Computed values

| Formula | Space group | Case | Theory | Remark | Result |
|---|---|---|---|---|---|
| non-crystalline In–Ga–Zn oxide with [In]:[Ga]:[Zn] = 1:1:2 | - | O atom (neighbours Ga at 1.88 Å (which has 4 O), Zn at 1.99 Å (5 O), Zn at 2.18 Å (4 O), In at 2.23 Å (6 O); 2.59 Å from the defect) at interstitial H (charge -1; as H on metal; nearest metals Zn at 1.7 Å, In at 2.1 Å, Zn at 2.3 Å, Ga at 2.6 Å and In at 3.2 Å) | LAK ΔSCF on r²SCAN geometries | not checked against measurements; a learned potential made the glass; usually not the lowest form at this charge; without the cell's charged background, about 0.2 eV higher per unit of positive charge | O 1s core-level binding energy shift relative to the O average in the defect-free film 0.04 eV |
| non-crystalline In–Ga–Zn oxide with [In]:[Ga]:[Zn] = 3:1:2 | - | O atom (of a hydroxyl; neighbours In at 2.12 Å (which has 5 O), In at 2.14 Å (5 O); H at 0.981 Å; 0.98 Å from the defect) at interstitial H (charge +1; as a hydroxyl; nearest metals In at 2.6 Å, In at 2.7 Å, In at 2.7 Å, Zn at 2.9 Å and Ga at 3.0 Å) | LAK ΔSCF on r²SCAN geometries | a learned potential made the glass; the structure isn't a minimum in HSE06; without the cell's charged background, about 0.2 eV higher per unit of positive charge | O 1s core-level binding energy shift relative to the O average in the defect-free film 1.58 eV |
| non-crystalline In–Ga–Zn oxide with [In]:[Ga]:[Zn] = 4:2:3 | - | O atom (neighbours Zn at 1.93 Å (which has 4 O), Zn at 1.99 Å (4 O), Zn at 2.00 Å (4 O), In at 2.14 Å (5 O); 2.71 Å from the defect) at interstitial H (charge -1; as H on metal; nearest metals Zn at 1.8 Å, In at 1.9 Å, Zn at 3.0 Å, Zn at 3.1 Å and In at 3.2 Å) | LAK ΔSCF on r²SCAN geometries | not checked against measurements; a learned potential made the glass; usually not the lowest form at this charge; without the cell's charged background, about 0.2 eV higher per unit of positive charge | O 1s core-level binding energy shift relative to the O average in the defect-free film -0.06 eV |
| α-cristobalite SiO2(101) with 4.9 single silanols per nm² | - | O atom (in C13H17HfO4; bonded to 2 O) of the adsorbed product of the step O-Hf(MeCp)2(OMe)* + O3 → O-Hf(MeCp)(OMe)(MeCpO3)* (earlier: Hf(MeCp)2Me(OMe) binds at O-H and loses Me as CH4), coverage 0.61 per nm² | PBEsol ΔSCF on r²SCAN+rVV10 geometries | not checked against measurements; the product may have lower forms; less sure, as electrons probably drifted into a level that the hole pulls down | core-level O 1s binding-energy shift (relative to O bonded to 2 O in gaseous O3) -7.10 eV |
| glassy InGaZnO4 | - | O atom (neighbours Ga at 1.80 Å (which has 4 O), Zn at 1.87 Å (4 O), In at 2.20 Å (6 O); 3.53 Å from the defect) at an O vacancy (charge 0; the missing O was bonded to 1 Ga and 2 Zn; nearest metals Zn at 1.8 Å, Zn at 2.4 Å, Ga at 3.5 Å, Zn at 3.6 Å and Zn at 3.6 Å) | HSE06 ΔSCF on r²SCAN geometries | not checked against measurements; a learned potential made the glass; it may ionize in a larger cell; includes a lasting rearrangement of the glass | O 1s core-level binding energy shift relative to the O average in the defect-free film -0.42 eV |
| corundum (aluminium oxide) | - | point defect Be_{Al}, charge -1, atom: O with 1 Be at 1.63 Å and 3 Al at 1.85 to 1.97 Å, 1.6 Å from the defect | r²SCAN ΔSCF | such values missed their lab check | EB(O 1s) − EB(O 1s, perfect crystal) -0.34 eV; O 1s BE shift due to initial-state effects, relative to the perfect lattice -0.36 eV; final-state relaxation contribution to the O 1s BE shift from the perfect-lattice value 0.02 eV |
| amorphous HfO2 on amorphous In3GaZn2O8 | - | O atom (bonded to 1 Ga at 1.91 Å, 1 In at 2.16 Å and 1 Hf at 2.27 Å; 2.9 Å from the defect's centre; 2.1 Å into the amorphous In3GaZn2O8 from the interface) at N on O's site with added H (charge 0; 2.4 Å into the amorphous In3GaZn2O8 from the interface) in a stack | PBEsol ΔSCF on HSE06 geometries | atoms' shifts narrowly missed their lab check; one small model of the interface; a lower structure may be missing | O 1s chemical shift relative to the same atom in the absence of the defect 0.04 eV; initial-state O 1s binding energy shift relative to the same atom in the defect-free structure 0.08 eV; ΔEB^final(O 1s), screening term only, vs. the same atom without the defect -0.04 eV |
| model 3 of the SiO2/Si(001) interface | - | O atom (bonded to 2 Si at 1.62 Å with an angle of 135°; 2.0 Å from the defect's centre; 3.0 Å into the amorphous SiO2 from the interface) at a Si dangling bond (backed by three O) with added F (charge 0; 3.9 Å into the amorphous SiO2 from the interface) in a stack | r²SCAN ΔSCF on HSE06 geometries | atoms' shifts narrowly missed their lab check; one small model of the interface | O 1s core-level shift with respect to the mean binding energy in the interior of a-SiO2 without the defect 0.07 eV |
| m-HfO2(001) on a-SiO2 | - | O atom (bonded to 2 Si at 1.61 to 1.62 Å with an angle of 130°; 6.7 Å into the amorphous SiO2 from the interface) in a stack | PBEsol ΔSCF on HSE06 geometries | atoms' shifts narrowly missed their lab check; one small model of the interface; includes this model's interface dipole | O 1s CLS vs. the average BE in the m-HfO2 interior 1.73 eV; initial-state part of the O 1s shift (relative to the mean line inside the monoclinic HfO2) -0.03 eV; final-state (screening) part of the O 1s shift (relative to the mean line inside the monoclinic HfO2) 1.76 eV |
| non-crystalline In–Ga–Zn oxide with [In]:[Ga]:[Zn] = 2:1:1 | - | O atom (neighbours Ga at 1.97 Å (which has 4 O), Ga at 1.99 Å (4 O), Zn at 2.11 Å (4 O), In at 2.30 Å (6 O); 2.21 Å from the defect) at an O vacancy (charge +2; the missing O was bonded to 1 In, 1 Ga and 1 Zn; nearest metals Ga at 2.1 Å, Zn at 2.1 Å, In at 2.3 Å, In at 3.7 Å and In at 3.8 Å) | LAK ΔSCF on r²SCAN geometries | not checked against measurements; a learned potential made the glass; without the cell's charged background, about 0.2 eV higher per unit of positive charge | O 1s core-level binding energy shift relative to the O average in the defect-free film 1.13 eV |
| Ru(0001), with a quarter layer of O in hcp hollows (2×2) | - | O atom (in O2; bonded to O, and to 2 Ru of the surface) of reacted O3 (split into O (on Ru) and O2 (on Ru)), coverage 0.99 per nm² | RPBE ΔSCF on r²SCAN+rVV10 geometries | not checked against measurements; other products may be lower | core-level O 1s binding-energy shift (relative to O bonded to 2 O in gaseous O3, after adding the adsorbate-free surface's work function) -10.72 eV |
| non-crystalline In–Ga–Zn oxide with [In]:[Ga]:[Zn] = 2:2:1 | - | O atom (of a hydroxyl; neighbours Zn at 1.99 Å (which has 4 O), In at 2.17 Å (5 O), In at 2.59 Å (6 O); H at 1.010 Å; 1.01 Å from the defect) at interstitial H (charge +1; as a hydroxyl; nearest metals Zn at 2.4 Å, In at 2.6 Å, In at 2.7 Å, Zn at 2.8 Å and Ga at 2.9 Å) | HSE06 ΔSCF on r²SCAN geometries | a learned potential made the glass; without the cell's charged background, about 0.2 eV higher per unit of positive charge | O 1s core-level binding energy shift relative to the O average in the defect-free film 0.83 eV |
| β-Ga2O3 | C2/m | C on O's site next to interstitial Ga, charge +3, on the Ga site with 4 O at 1.84 to 1.87 Å and the O site with 3 Ga at 1.84 to 1.94 Å, atom: O with 1 C at 1.56 Å and 3 Ga at 1.98 to 2.17 Å, 1.6 Å from the defect | PBEsol ΔSCF on r²SCAN geometries | such values missed their lab check | oxygen 1s core-electron binding energy minus its value at the same site in the defect-free lattice 2.65 eV; O 1s core-level shift with respect to the site-averaged pristine bulk value 2.76 eV |
| non-crystalline In–Ga–Zn oxide with [In]:[Ga]:[Zn] = 1:1:4 | - | O atom (of a hydroxyl; neighbours Zn at 2.02 Å (which has 4 O), Zn at 2.27 Å (5 O), In at 2.30 Å (6 O); H at 0.972 Å; 0.97 Å from the defect) at interstitial H (charge -1; as a hydroxyl; nearest metals Zn at 2.5 Å, In at 2.5 Å, Zn at 2.6 Å, Zn at 2.6 Å and In at 2.7 Å) | r²SCAN ΔSCF | a learned potential made the glass; it may ionize in a larger cell; metals trap two of the electrons, and in HSE06 such forms are almost never as stable as charge +1; includes a lasting rearrangement of the glass; without the cell's charged background, about 0.2 eV higher per unit of positive charge | O 1s core-level binding energy shift relative to the O average in the defect-free film 0.93 eV |
| SiO2 on (001)-oriented Si0.5Ge0.5 strained to match the silicon lattice | - | O atom (bonded to 2 Si at 1.60 Å with an angle of 164°; 5.5 Å from the defect's centre; 3.6 Å into the amorphous SiO2 from the interface) at interstitial H (charge +1; 4.8 Å into the amorphous SiO2 from the interface) in a stack | HSE06 ΔSCF | atoms' shifts narrowly missed their lab check; one small model of the interface; the alloy is an ordered stand-in | O 1s core-level shift with respect to the mean binding energy in the interior of a-SiO2 without the defect 0.52 eV |
| HfO2 on GaN(0001) | - | O atom (bonded to 2 Hf at 1.95 to 2.05 Å with an angle of 103°; 1.8 Å into the amorphous HfO2 from the interface at the N face (000-1) of GaN) in a stack | HSE06 ΔSCF | atoms' shifts narrowly missed their lab check; one small model of the interface | ΔEB(O 1s) referenced to the average line position inside the a-HfO2 layer -0.74 eV |
| TiN(001)/m-HfO2(010)/TiN(001) stack with 3.7 extra O atoms per nm² | - | O atom (bonded to 1 Ti at 1.70 Å and 1 Mg at 1.96 Å with an angle of 127°; bonded to the added Mg; 2.0 Å into the monoclinic HfO2(010) from the electrode's outer plane) at Mg on Hf's site (3.2 Å into the monoclinic HfO2(010) from the electrode's outer plane) in a stack | LAK ΔSCF on r²SCAN geometries | atoms' shifts narrowly missed their lab check; one small model of the interface; the shift's zero is unsure by a few tenths of an eV | O 1s core-level shift relative to the mean binding energy 3 to 5.5 Å from the metal in defect-free monoclinic HfO2(010) -1.44 eV |
| wurtzite ZnO | P63mc | N on O's site next to interstitial Zn, charge +1, atom: O with 5 Zn at 2.01 to 2.32 Å, 2.3 Å from the defect | HSE06 ΔSCF on r²SCAN geometries | such values missed their lab check | EB(O 1s) − EB(O 1s, perfect crystal) 0.63 eV |
| bare monoclinic-phase HfO2 (001) substrate | - | O atom (bonded to C, and to Hf of the surface) of intact adsorbed acetic acid, 0.95 nm⁻² coverage | r²SCAN ΔSCF on r²SCAN+rVV10 geometries | not checked against measurements; the surface is metastable, as it has a lower form; at best metastable, as a reacted form is lower; a bond of the surface opens | O 1s BE shift (reference: O attached to C in AcOH vapor) -0.91 eV; initial-state contribution to the O 1s core-level shift relative to O bonded to C in gas-phase AcOH 1.11 eV; screening contribution to the O 1s binding energy shift with respect to O bound to C in gaseous AcOH -2.02 eV |
| o-Hf0.5Zr0.5O2(100) on a-SiO2 | - | O atom (bonded to 2 Hf at 2.05 to 2.13 Å and 1 Zr at 2.13 Å; 2.7 Å from the defect's centre; 5.6 Å into the orthorhombic Hf0.5Zr0.5O2 from the interface) at an O vacancy (charge 0; 3.0 Å into the orthorhombic Hf0.5Zr0.5O2 from the interface) in a stack | r²SCAN ΔSCF on HSE06 geometries | atoms' shifts narrowly missed their lab check; one small model of the interface; the alloy is an ordered stand-in | core-level O 1s binding-energy shift (relative to the mean line inside the orthorhombic Hf0.5Zr0.5O2 without the defect) -0.07 eV |
| amorphous In-Ga oxide (In:Ga = 2:1) | - | O atom (of a hydroxyl; neighbours In at 2.08 Å (which has 6 O), In at 2.18 Å (5 O); H at 0.995 Å; 1.0 Å from the defect) at interstitial H (charge -1; as a hydroxyl; nearest metals In at 2.5 Å, Ga at 2.5 Å, In at 2.6 Å, In at 2.6 Å and In at 2.9 Å) | r²SCAN ΔSCF | a learned potential made the glass; it may ionize in a larger cell; metals trap two of the electrons, and in HSE06 such forms are almost never as stable as charge +1; includes a lasting rearrangement of the glass; without the cell's charged background, about 0.2 eV higher per unit of positive charge | O 1s core-level binding energy shift relative to the O average in the defect-free film 0.42 eV |
| hydroxylated anatase TiO2(001), with 4.7 terminal OH per nm² | - | O atom (in C6H15O3Ti; bonded to H and Ti; accepting an H bond from O, donating an H bond to O) of the adsorbed product of the step O-Ti(OiPr)3* + H2O → O-Ti(OH)(OiPr)2* + iPrOH (earlier: Ti(OiPr)4 binds at O-H and loses OiPr as iPrOH), coverage 0.78 per nm² | r²SCAN ΔSCF on r²SCAN+rVV10 geometries | not checked against measurements; the real surface's full reconstruction is left out; the product may have lower forms | ΔBE(O 1s) vs. gas-phase H2O (reference O bonded to 2 H) -3.11 eV; initial-state term of ΔEB(O 1s) relative to O attached to 2 H in H2O gas 0.46 eV; O 1s core-level shift minus its initial-state part, relative to O bonded to 2 H in gas-phase H2O -3.57 eV |
| amorphous InGaO_x (In/Ga = 1/1) | - | O atom (of a hydroxyl; neighbours In at 2.24 Å (which has 6 O), In at 2.28 Å (5 O), In at 2.29 Å (6 O); H at 0.976 Å; 0.98 Å from the defect) at interstitial H (charge -1; as a hydroxyl; nearest metals In at 2.6 Å, In at 2.7 Å, Ga at 2.8 Å, In at 2.8 Å and In at 3.0 Å) | HSE06 ΔSCF on r²SCAN geometries | a learned potential made the glass; the structure isn't a minimum in HSE06; metals trap two of the electrons, and in HSE06 such forms are almost never as stable as charge +1; includes a lasting rearrangement of the glass; without the cell's charged background, about 0.2 eV higher per unit of positive charge | O 1s core-level binding energy shift relative to the O average in the defect-free film 1.55 eV |
| bixbyite indium sesquioxide | Ia-3 | point defect Ag_{In}, charge 0, on the In site with 6 O at 2.13 to 2.23 Å, atom: O with 1 Ag at 2.00 Å and 3 In at 2.22 to 2.25 Å, 2.0 Å from the defect | PBEsol ΔSCF on r²SCAN geometries | such values missed their lab check | EB(O 1s) − EB(O 1s, perfect crystal) 0.23 eV |